We ran transition-state theory on ωB97M-V//r²SCAN+rVV10 on tetrakis(tert-butoxo)hafnium adsorbed on chlorinated monoclinic HfO2(-111) surface with 2.3 terminal and 6.9 bridging Cl atoms per nm² (1.31 nm² supercell) (remark: not checked against measurements; includes the strain of a crowded layer) and found that its Arrhenius activation energy of molecular desorption at 250 °C is 1.05 eV, its 150 °C rate constant for desorption as the intact molecule, as log10(k/s⁻¹) is 6.7, its 250 °C rate constant for desorption as the intact molecule, as log10(k/s⁻¹) is 9.1, its 350 °C rate constant for desorption as the intact molecule, as log10(k/s⁻¹) is 10.7 and its 450 °C rate constant for desorption as the intact molecule, as log10(k/s⁻¹) is 11.8. When (1,3-cyclohexadiene)(p-cymene)ruthenium adsorbed on a full inhibitor layer of acetylacetone (enol) (bound by Hacac → C5H7O2* + ½ H2; 3.4 per nm²) on bare TiN(100) slab (1.78 nm² supercell) is calculated with transition-state theory on optB88-vdW//r²SCAN+rVV10 (remark: not checked against measurements; its electronic state is in doubt; with estimated vibrations), the Arrhenius activation energy of molecular desorption at 250 °C is 0.84 eV, the 150 °C rate constant for desorption as the intact molecule, as log10(k/s⁻¹) is 8.9, the 250 °C rate constant for desorption as the intact molecule, as log10(k/s⁻¹) is 10.8 and the 350 °C rate constant for desorption as the intact molecule, as log10(k/s⁻¹) is 12.1. When H2 adsorbed on methylated amorphous SiO2 (a model of SiOCH), with 2.8 Si-CH3 and 1.4 OH per nm², carrying the product of O-H* + Ru(EtCp)(NC4H4) → O-Ru(EtCp)* + pyrrole (1.45 nm² supercell) is calculated with transition-state theory on optB88-vdW//r²SCAN+rVV10 (remark: not checked against measurements; one patch of a glass that a learned potential made; the reference surface relaxed to a lower form; the slab may have a lower form), the Arrhenius activation energy of molecular desorption at 250 °C is 0.38 eV, the 150 °C rate constant for desorption as the intact molecule, as log10(k/s⁻¹) is 10.8, the 250 °C rate constant for desorption as the intact molecule, as log10(k/s⁻¹) is 11.6, the 350 °C rate constant for desorption as the intact molecule, as log10(k/s⁻¹) is 12.2 and the 450 °C rate constant for desorption as the intact molecule, as log10(k/s⁻¹) is 12.6. When tris(cyclopentadienyl)lanthanum adsorbed on a full inhibitor layer of aniline (bound by aniline → C6H6N* + ½ H2; 2.7 per nm²), less one molecule per cell, on clean (110) surface of tungsten (1.48 nm² supercell) is calculated with transition-state theory on optB88-vdW//r²SCAN+rVV10 (remark: not checked against measurements; with estimated vibrations), the Arrhenius activation energy of molecular desorption at 250 °C is 1.75 eV, the 150 °C rate constant for desorption as the intact molecule, as log10(k/s⁻¹) is -1.3, the 250 °C rate constant for desorption as the intact molecule, as log10(k/s⁻¹) is 2.7 and the 350 °C rate constant for desorption as the intact molecule, as log10(k/s⁻¹) is 5.4. When HfCl4 adsorbed on a full inhibitor layer of imidazole (bound by imidazole → C3H3N2* + ½ H2; 4.4 per nm²), less one molecule per cell, on clean (0001) surface of ruthenium (1.57 nm² supercell) is calculated with transition-state theory on rev-vdW-DF2//r²SCAN+rVV10 (remark: not checked against measurements; with estimated vibrations), the Arrhenius activation energy of molecular desorption at 250 °C is 2.27 eV, the 150 °C rate constant for desorption as the intact molecule, as log10(k/s⁻¹) is -9.4, the 250 °C rate constant for desorption as the intact molecule, as log10(k/s⁻¹) is -4.2 and the 350 °C rate constant for desorption as the intact molecule, as log10(k/s⁻¹) is -0.7. We ran transition-state theory on optB88-vdW//r²SCAN+rVV10 on MoCl5 adsorbed on a full inhibitor layer of butanethiol (bound by BuSH → C4H9S* + ½ H2; 5.9 per nm²) on clean (100) surface of copper (1.01 nm² supercell) (remark: not checked against measurements; each molecule is taken to wait as the bound ion; the adsorbed precursor is ionized, so this holds only at about one per cell; with estimated vibrations) and found that its Arrhenius activation energy of molecular desorption at 400 °C is 1.16 eV, its 250 °C rate constant for desorption as the intact molecule, as log10(k/s⁻¹) is 5.6, its 400 °C rate constant for desorption as the intact molecule, as log10(k/s⁻¹) is 8.1 and its 550 °C rate constant for desorption as the intact molecule, as log10(k/s⁻¹) is 9.7.